Calculated properties

Q: What does DFT (r2SCAN) give for copper dialuminide (I4/mcm) (C16 structure, uniaxial tension along [001], all other stress components relaxed)?
A: The lowest phonon frequency (over a small supercell's wavevectors without the translations, negative if imaginary, at 5.6% tensile strain) is 3.15 THz.

Task: estimate the DFT (r2SCAN) result for vacancy-mediated migration of lanthanum in TiRu (Pm3̄m) (substituting for Ti, as a complex with a vacant Ti site) (remark: not checked against measurements).
Answer: solute-vacancy binding energy (positive if they attract) 0.82 eV

Q: What does DD-PBE0 give for a single Cl-for-O substitution in an amorphous oxide with cation composition In:Ga:Zn = 2:2:1 (remark: a learned potential made the glass; not checked against measurements; a lower hop is often missed; one hop doesn't show how mobile it is; the sites that gave a value needn't be typical)?
A: The standard deviation over sites of the lowest single-hop barrier (charge +1, Cl moves to another place) is 0.50 eV.

Q: What does r²SCAN+rVV10 give for the band of the wag of GeH2 bonded to two Ge (one mode per cell) at the reacting site after the step Ge2H6(g) → Ge2H5* + H* (at the two atoms of one dimer (bare Ge and bare Ge)) on otherwise H-passivated Si(001)-(2×1) surface (2.4 nm² per periodic cell) (remark: not checked against measurements; the product may have lower forms)?
A: The infrared intensity (per cell, field normal to the surface) is 34 km/mol.

Q: What does rev-vdW-DF2 give for CH₃OH* → CH₂OH* + H* on Rh(211) precovered with 1.7 hfac nm⁻² (1.78 nm² cell, hfac: hexafluoroacetylacetonate) (remark: this method missed its lab check on clean surfaces' barriers; the layer has a lower arrangement that the search missed; the layer rearranges into a higher form than its reference, and a lower one may exist; the search may have missed a lower arrangement of the layer; the clean surface's cell may differ in width)?
A: The energy of the transition state less that on the clean surface, both relative to the gas is -0.29 eV.

Q: What does rev-vdW-DF2 give for SiH₃SiH₂SiH₂ adsorbed on Si-terminated IrSi(011) (axes b < a < c) with 7.6 Si per nm² adsorbed beforehand (slab cell with a surface area of 1.57 nm²) (remark: this method missed its lab check on clean surfaces; an adsorbate has partly split; an adsorbed state may be short-lived)?
A: The change in adsorption energy from the clean surface (positive if weaker) is 1.26 eV.

Task: estimate the RPBE//r²SCAN+rVV10 result for the reaction Zn(C2H5)2(g) + H* → ZnC2H5* + C2H6(g) (exchange with a surface group; the molecule's C atom bonds to the surface group's H atom, and the rest of the molecule stays on the surface) at a surface N atom on H-covered AlN(000-1) (H on three top atoms in four, 1.00 nm² cell) (remark: not checked against measurements).
Answer: adsorption energy before reaction (negative if bound) 0.06 eV, reaction energy (from the separated reactants to the separated products) -0.39 eV, reaction energy (from the separated reactants to the adsorbed products, before desorption) -0.20 eV and desorption energy of the gaseous product -0.19 eV

Q: What does r²SCAN+rVV10 give for Nb_3 on α-Al₂O₃(0001) with 15.3 μ-OH per nm² (hydroxylated surface) (adsorption only, no surface reaction) (remark: this method missed its lab check; may include a change of the surface itself; rests on an intact structure that is metastable against reacting with the surface)?
A: The energy of the heaped or upright form less the flat-lying form is -0.01 eV.

Q: What does PBEsol ΔSCF on r²SCAN+rVV10 geometries give for a C atom (in C8H25HfN4; bonded to 3 H and N; one of 8 alike) of reacted Hf(NMe2)4 (turned into C8H25HfN4 (with H from the slab, on Hf and O)) on am-HfO₂ with a surface OH concentration of 6.7 per nm² (surface coverage 0.84 nm⁻²) (remark: not checked against measurements; one small patch, and a learned potential made the glass; other products may be lower)?
A: The core-level C 1s binding-energy shift (relative to C bonded to 3 H and N in gaseous Hf(NMe2)4, a mean over 8 such atoms) is -0.64 eV.

Task: estimate the LAK on r²SCAN geometries result for an O atom (bonded to 2 In and 1 Ga; 1.99 Å from the defect) at interstitial H (charge -1; as a hydroxyl; nearest metals Ga at 2.3 Å, In at 2.6 Å, In at 2.8 Å, Ga at 3.0 Å and In at 3.3 Å) in amorphous InGaO_x (In/Ga = 3/1) (remark: such values missed their lab check; a learned potential made the glass; the structure isn't a minimum in HSE06; it may ionize in a larger cell; metals trap two of the electrons, and in HSE06 such forms are almost never as stable as charge +1; includes a lasting rearrangement of the glass).
Answer: quadrupole coupling C_Q of ¹⁷O 5.24 MHz

Q: What does r²SCAN+rVV10 give for the band of the O-H stretch of weakly hydrogen-bonded OH bonded to Si (one mode per cell) at the reacting site after the step O-Mo(NMe2)3* → O-MoH(NMe2)2* + MeN=CH2 (earlier: Mo(NMe2)4 binds at O-H and loses NMe2 as HNMe2) on α-cristobalite SiO2(101) with 4.9 single silanols per nm² (1.6 nm² cell) (remark: such values missed their lab check in r2SCAN+rVV10; the product may have lower forms)?
A: The harmonic wavenumber is 3269 cm-1 and the harmonic wavenumber with D in place of H is 2385 cm-1.

Q: What does DFT (r2SCAN) give for cobalt at the Σ9 (221)[11̄0] symmetric tilt grain boundary in fcc iridium (substituted for Ir where the boundary is most open, one solute atom per 0.89 nm² of grain boundary) (remark: this method missed its lab check)?
A: The segregation energy from a substitutional site in bulk Ir (negative if bound) is -0.04 eV.

Q: What does r²SCAN+rVV10 on r²SCAN geometries give for cleavage on the (10-11) plane of Bi (R-3m) (A7 structure, with a stepped cut in a cell of 9.06 × 9.80 Å at 62°) (remark: not checked against measurements; may depend on the slab's thickness)?
A: The relaxed work of separation (both faces together, for the lowest structure found in r2SCAN) is 1.196 J/m².

Task: estimate the rev-vdW-DF2 result for a 4-layer stack of MoSi2N4 in AbBcBbA CaAbAaC AbBcBbA BcCaCcB stacking (stacking sequence read from the bottom up, capital letters denote anions) (remark: not checked against measurements).
Answer: mean electrostatic potential at layer 2's atoms minus layer 1's (from the bottom) -129.6 mV, mean electrostatic potential at layer 3's atoms minus layer 2's (from the bottom) 134.0 mV and mean electrostatic potential at layer 4's atoms minus layer 3's (from the bottom) 132.8 mV

Task: estimate the DD-RSH-CAM result for substitutional sulfur on the oxygen site in rhombohedral barium titanate (R3m).
Answer: distance from the S atom to its nearest neighbour, O (charge +4) 1.55 Å, displacement of the S atom from the lattice site (charge +4) 1.42 Å, distance from the S atom to its nearest neighbour, O (charge +2) 1.67 Å, displacement of the S atom from the lattice site (charge +2) 0.25 Å, distance from the S atom to its nearest neighbour, Ti (charge 0) 2.30 Å and displacement of the S atom from the lattice site (charge 0) 0.07 Å

Q: What does r²SCAN+rVV10 give for substitutional niobium on the arsenic site in monoclinic arsenic telluride (Wyckoff letter i, multiplicity 4, bonded to 6 Te, mean bond length 2.87 Å)?
A: The Bader charge of the Nb atom (defect charge +2) is 1.39 e, the Bader charge of the Nb atom (defect charge +1) is 1.32 e and the Bader charge of the Nb atom (defect charge -2) is 1.27 e.